Calculations on Sc3GeB (Cmmm) with r2SCAN yield an E_f of -0.54 eV per atom. With r2SCAN, we obtain for Ag2FeO4 (Pnma) an E_f of -0.62 eV per atom. Calculations on RbK5S3 (Imm2) with r2SCAN yield an E_f of -1.25 eV per atom. Calculations on NpCoGa5 (P4/mmm) with r2SCAN yield an E_f of -0.40 eV per atom. With r2SCAN, we obtain for CuIn2PN4 (I-4) an E_f of -0.16 eV per atom. With r2SCAN, we obtain for ThCo3Cu2 (Amm2) an E_f of -0.08 eV per atom. Calculations on KTiF5 (Ima2) with r2SCAN yield an E_f of -3.59 eV per atom. With r2SCAN, we obtain for Rh2CuIn (Fm-3m) an E_f of -0.21 eV per atom. Calculations on BaTm2O4 (Fd-3m) with PBE yield an E_f of -3.33 eV per atom. With HSE06, we obtain for Li3AsSe4 (I-42m) an E_f of -0.82 eV per atom. With r2SCAN, we obtain for nickel manganite (Fdd2) an E_f of -1.77 eV per atom. Calculations on tetragonal perovskite PbVO3 with r2SCAN yield an E_f of -2.13 eV per atom. Calculations on LiBeSbO3 (P-1) with r2SCAN yield an E_f of -2.14 eV per atom. With HSE06, we obtain for oldhamite (calcium monosulfide) an E_f of -2.33 eV per atom. Experimentally, it has a formation enthalpy of -2.452 eV/atom (298 K). With r2SCAN, we obtain for Li2HfN2 (Pmma) an E_f of -1.25 eV per atom. Calculations on barium difluoride (P63/mmc) with PBE yield an E_f of -3.75 eV per atom. When BaF2 (Fm-3m) is measured, the formation enthalpy is -286.9 kcal/mol (single crystal, 298 K). Calculations on Ca2BC2N2(CN) (Imm2) with r2SCAN yield an E_f of -0.35 eV per atom. Calculations on MgAlSiN3 (Cc) with HSE06 yield an E_f of -1.34 eV per atom. Calculations on GdCdCrS4 (Imma) with PBE yield an E_f of -1.12 eV per atom. With r2SCAN, we obtain for Lu4MnS7 (Cm) an E_f of -2.08 eV per atom. With PBE, we obtain for Na6O(CO3)2 (P-3) an E_f of -1.58 eV per atom. With PBE, we obtain for LuHTe (P-6m2) an E_f of -1.02 eV per atom. With r²SCAN+U, we obtain for MnB2O4 (P21) an E_f of -2.51 eV per atom. Calculations on C15 CaAl2 (Fd-3m) with PBE yield an E_f of -0.33 eV per atom. Measurements on it find a formation enthalpy of -100 kJ/mol. Calculations on SrLuCuS3 (Cmcm) with HSEsol yield an E_f of -1.91 eV per atom. With PBE, we obtain for NbWC2 (P-6m2) an E_f of -0.14 eV per atom. Calculations on Fe5O8 (C2/m) with r2SCAN yield an E_f of -1.55 eV per atom. Calculations on V2CN (R-3m) with r2SCAN yield an E_f of -0.87 eV per atom. Calculations on MgPt3O6 (Cmmm) with r²SCAN+U yield an E_f of -1.22 eV per atom. Calculations on Mn3O5 (P-1) with r2SCAN yield an E_f of -2.05 eV per atom. With r2SCAN, we obtain for cuprous phosphate (R3c) an E_f of -1.23 eV per atom. Calculations on LiBa4Bi3O12 (Im-3m) with r2SCAN yield an E_f of -2.00 eV per atom.